(0001)-oriented SiO₂ in the α-quartz phase with an uncovered, siloxane-bridged surface, reaction Ta(NMe2)5 → Ta(NMe2)4* + NMe2* (dissociative adsorption), simulation box cross-sectional area: 1.44 nm2; HSE06-D3(BJ)//r2SCAN+rVV10 (remark: one edge is a state of the slab's back); theoretical thin-slab band gap including surface states before the reaction 7.71 eV; ε_HOMO of the starting slab relative to the vacuum level -9.71 eV; E_LUMO of the slab vs. vacuum (before the step) -2.00 eV; theoretical transition-state bandgap of the thin slab with surface states included 4.16 eV
the aqueous cleavage of the Si-N bond of Si(OSiH3)3-NHSiH3 (a cluster model of silicon oxynitride) by HO2⁻ (keeping its O-O bond), 3 further explicit waters, etchant at 1 mol/L, associative path; LC-ωPBE-D3(BJ)/SMD//B3LYP-D4 (remark: this method missed its lab check; the change with temperature is unreliable; ωB97M-V's Si-N barriers are far below those from measured etch rates); per-bond log10 TST rate (rate in s⁻¹) for 1 M etchant at T = 80 °C 6.0
reaction Rh(C2H4)2(Cp)* → Rh(cyclo[CCHCHCHCH])(C2H4)2* + H* on Rh(211) precovered with 11.2 H per nm², slab area 1.78 × 10⁻¹⁴ cm² per cell; r2SCAN+rVV10//rev-vdW-DF2 (remark: the same calculation in rev-vdW-DF2 missed its lab check on clean surfaces' barriers; the slab's lower magnetic state isn't used); transition-state energy referenced to the vapor-phase reactant -2.19 eV
shorted capacitor of tetragonal (P42/nmc) HfO2 (100) between O-ended IrO2(100) electrodes, 8 cation planes thick, clamped to the polar phase's lattice, pseudocubic indices, fourfold axis in the plane along the polar phase's long axis, rutile IrO2 strained to fit the film, abrupt single-domain model, planes counted from an interface, mean of both sides; r2SCAN+rVV10 (remark: not checked against measurements; the electrode is strained by up to 5.1%; the film didn't stay uniform, so its phase and any polarization are only the starting ones; an electrode reconstructed); layer-averaged cation Bader charge (cation layer 1) 2.63 e; layer-averaged cation Bader charge (cation layer 2) 2.65 e; layer-averaged cation Bader charge (cation layer 3) 2.66 e; layer-averaged cation Bader charge (cation layer 4) 2.66 e
NiAl (space group Pm-3m), zinc atoms randomly occupying aluminum lattice sites, concentration 24% on the aluminum sublattice, 11.8 per 100 sites overall; PBEsol; theoretical density 6.75 g/cc; volume dilatation referred to a perfect lattice of as many sites (uncertain by no less than 0.5 percentage points) -0.1 %
IrAl₃ (space group P6₃/mmc), Na₃As-type, uniaxial tension along [0001], other stress components relaxed; PBEsol (remark: the same calculation in r2SCAN missed its lab check); ideal tensile strength σ_ideal at the first Cauchy stress maximum 25.0 GPa
fluorinated monoclinic HfO₂(001) with 7.6 bridging F per nm², then modified by replacing O with 2 F at 0.9 per nm², recoil ejection of HfF from the surface, HfF (bridging ligands included) given a 27.05 eV kick normal to and out of the surface, 5 Hf-O, 1 Hf-F and 1 F-Hf bonds to the surface, Hf lying 2.23 Å below the top atom, 1.06 nm² lateral cell, 0 K, one MD run, desorbing fragment = kicked atoms with retained ligands, minus any that broke loose; r2SCAN molecular dynamics; vertical rise of the escaping fragment at 10.11 fs 0.51 Å; vertical rise of the escaping fragment at 21.42 fs 1.04 Å; vertical rise of the escaping fragment at 33.62 fs 1.57 Å; vertical rise of the escaping fragment at 45.36 fs 2.05 Å; vertical rise of the escaping fragment at 58.73 fs 2.56 Å; vertical rise of the escaping fragment at 72.89 fs 3.06 Å
amorphous In-Ga-Zn oxide (In:Ga:Zn = 1:3:6), H atom (of a hydroxyl; nearest O at 0.980 and 1.89 Å; its O has Ga at 1.92 Å (which has 4 O), Zn at 1.98 Å (4 O)) at interstitial H (charge -1; as a hydroxyl; nearest metals Zn at 2.4 Å, Ga at 2.4 Å, Ga at 2.6 Å, Ga at 2.8 Å and Zn at 3.1 Å); r²SCAN (remark: such values missed their lab check, which had only other elements; a learned potential made the glass; metals trap two of the electrons, and in HSE06 such forms are almost never as stable as charge +1); ²H C_Q 0.246 MHz; asymmetry parameter of the nuclear quadrupole interaction 0.06
Si₂N₂O (space group Cmc2₁), nearest-neighbor O_N–N_O pair, charge +1, spin 1/2, about C1 symmetry, nucleus: N with 3 Si at 1.72 Å, 2.68 Å from the atom with the most spin; r2SCAN on HSE06 geometries; quadrupolar coupling constant CQ for nitrogen-14 -1.69 MHz; ∫(ρ↑ − ρ↓) dV over the atom's Voronoi cell 0.070 electrons
Ca_Ga defect near the Al₂O₃-on-GaN(0001) interface, interface 1 (Al₂O₃ on Ga-polar GaN(0001)), 3.3 Å into the GaN; r²SCAN (remark: one site in one model; a metastable level in HSE06; involves a charge at which the stack's own anions bond to each other; the same calculation in HSE06 missed its lab check); thermodynamic charge transition level ε(+1/0) referenced to the GaN valence band maximum 0.02 eV
HCO adsorbed on Mo(110) precovered with 5.3 I per nm², 1.12 nm² cell; rev-vdW-DF2; shortest adsorbate-to-substrate C–Mo bond distance 2.10 Å; shortest adsorbate-to-substrate O–Mo bond distance 2.06 Å; C–H bond length in the adsorbate 1.10 Å; C–O bond length in the adsorbate 1.42 Å
InP, Pt_In, spin magnetic moments of 3 and 2 μB in charge states 0 and -1, respectively; r²SCAN (remark: the spin is unsure; such energies were too low in their lab check); vertical emission energy for radiative capture of an electron by the defect in charge state 0 0.23 eV; vertical photoionisation energy for electron release from charge state -1 0.55 eV; Eem^vert (h⁺ capture, initial q = -1) 0.48 eV; vertical photoionisation energy for hole release from charge state 0 0.80 eV
initially bare cubic TaN(100), then modified (N replaced by O: 1.3 per nm²), recoil ejection of O from the surface, outward normal impulse on an outermost oxygen atom bound to 1 surface tantalum atom, 0.77 nm² simulation cell at 0 K; r2SCAN molecular dynamics (remark: not checked against measurements; from the kinematics of one elastic head-on hit from behind, so not a sputtering threshold); minimum He projectile energy E_min for the threshold recoil 14.0 eV; minimum Ne projectile energy E_min for the threshold recoil 9.09 eV; minimum Ar projectile energy E_min for the threshold recoil 11.0 eV; minimum Kr projectile energy E_min for the threshold recoil 16.7 eV; minimum Xe projectile energy E_min for the threshold recoil 23.2 eV; threshold electron energy for knock-on ejection 61.7 keV
the gas-phase ligand exchange Ir(acac)3 + AlH3 → IrH(acac)2 + AlH2(acac), acac: acetylacetonate; r2SCAN-D4//ωB97X-D3(BJ) (remark: not checked against measurements); molar reaction enthalpy ΔrH at T = 298 K -178.6 kJ/mol
(-111) surface of HfF₄, reaction Hf* + 4 F* + 4 SiH4(g) → Hf vacancy + HfH4(g) + 4 SiH3F(g) at a top Hf atom (originally bonded to 6 F), periodic surface cell, 1.78 nm² in area; ωB97M-V//r2SCAN+rVV10 (remark: r2SCAN+rVV10 missed its lab check on which materials etch); overall energy of reaction per atom etched 7.55 eV
the reaction SiHCl3* → SiCl3* + H* on Si-terminated NiSi2(111) precovered with 7.8 CO per nm², 1.15 nm² cell; rev-vdW-DF2 (remark: this method missed its lab check on clean surfaces' barriers; the surface itself rearranges; the layer rearranges into a lower form than its reference; the layer has a lower arrangement that the search missed; counts from the reactant's rearranged layer; the top may be too high, as its layer is in a higher form than the reactant's; the layer is metastable; only an estimate, as no saddle converged); Ea from the adsorbed reactant 1.74 eV